First-principles data

According to r2SCAN+rVV10, 119Sn Mössbauer spectroscopy of BiSn5Se6 (bismuth tin selenide) in C2/m has an average isomer shift relative to CaSnO3 or SnO2 of 3.64 mm/s.